Computed values

Formula & Space group & Method & Remark & Magnetic moment [μB per atom] & expt. \\
\hline
RbLiMg$_2$Bi$_2$ & No. 129 & HSEsol & - & 0.00 & - \\
Sr3Fe2TeO9 & P-3c1 & r²SCAN & - & 0.00 & - \\
GaCr$_4$S$_8$ & No. 216 & GGA-PBE & - & 0.00 & - \\
Lu2Cr3O12 & R32 & r2SCAN+U & - & 0.00 & - \\
Cs$_2$BiInBr$_6$ & No. 14 & HSEsol & - & 0.00 & - \\
KMn4NCl6 & F-43m & r2SCAN+U & - & 0.00 & - \\
hexagonal trisodium bismuthide & No. 194 & GGA-PBE & - & 0.00 & - \\
Ta$_3$Mn$_3$BeSi$_2$ & No. 189 & r²SCAN & - & 0.89 & - \\
spinel manganous ferrite & - & GGA-PBE & - & 0.71 & saturation moment per atom = 0.657 μB (spinel, 0 K) \\
alpha-trimagnesium dibismuthide & No. 164 & HSEsol & - & 0.00 & - \\
CsGaSnTe$_4$ & No. 23 & r²SCAN & - & 0.00 & - \\
Li$_5$Sr & No. 191 & r²SCAN & - & 0.00 & - \\
OsSbP & No. 14 & r2SCAN+rVV10 & - & 0.00 & - \\
Sm$_2$RhAg & No. 225 & GGA-PBE & 4f moments left out & 0.00 & - \\
LiY2Sn2 & P4/mbm & GGA-PBE & - & 0.00 & - \\
AgPbSF & No. 186 & r2SCAN+rVV10 & - & 0.00 & - \\
Rb2PtC4 & P-3m1 & r2SCAN+rVV10 & - & 0.00 & - \\
RbFeMo$_2$O$_8$ (rubidium iron molybdate) & No. 164 & HSE & - & 0.00 & - \\
alpha-antimony sesquioxide & - & r²SCAN & - & 0.00 & - \\
Ba$_2$EuBiO$_6$ & No. 225 & r2SCAN+rVV10 & - & 0.60 & - \\
FeAl2O4 & Fd-3m & r²SCAN & - & 0.00 & - \\
BeBrF & No. 14 & r2SCAN+rVV10 & - & 0.00 & - \\
CsNaThF$_6$ & No. 9 & r²SCAN & - & 0.00 & - \\
Fe$_3$Si$_2$ & No. 62 & r²SCAN & - & 1.30 & - \\